compound, symmetry, functional, E_surf [J m-2]
(102)-oriented tetragonal LiBTe2 surface, #122, r2SCAN, 0.32